Computed values

compound; case; theory; remark; result
monoclinic HfO2(001) slab supported on non-crystalline SiO2; "O atom (bonded to 1 Si at 1.71 Å and 2 Hf at 2.07 to 2.16 Å; 3.0 Å from the defect's centre; 0.2 Å into the monoclinic HfO2 from the interface) at interstitial H (charge +1; 2.2 Å into the amorphous SiO2 from the interface) in a stack"; r²SCAN ΔSCF on HSE06 geometries; "atoms' shifts narrowly missed their lab check; one small model of the interface; includes a wider rearrangement of the stack"; O 1s XPS chemical shift from the mean line inside the monoclinic HfO2 layer of the defect-free stack 1.23 eV
aluminum self-interstitial diffusion along a symmetrical Σ5 (310)/[001] tilt boundary in CsCl-structured IrAl; -; r2SCAN meta-GGA; not checked against measurements; ΔE_seg (reference: same defect in bulk IrAl, negative = segregation favored) -8.01 eV
zircon (ZrSiO4); fluorine–hydrogen complex (F_{O}–H_{i}), charge -1, C1 symmetry, local vibrational mode: the highest of 4, mainly a stretch of Si-H; r2SCAN meta-GGA; a nearby empty level may soften the modes too much; "harmonic vibrational frequency 2279 cm-1; harmonic LVM frequency ω after D-for-H substitution at the defect 1638 cm-1; harmonic frequency with one ²⁸Si atom 1.46 Å from the defect's H replaced by ³⁰Si 2277 cm-1"
La,Al-codoped t-ZrO2 (P42/nmc) with 6.25% La and 6.25% Al on the cation sublattice and 3.12% of O sites vacant for charge compensation; fully relaxed Zr28La2Al2O62 supercell, one special quasi-random structure; r2SCAN meta-GGA; "not checked against measurements; the tetragonal cell is distorted, and is tetragonal only on average"; mean optical dielectric constant 4.91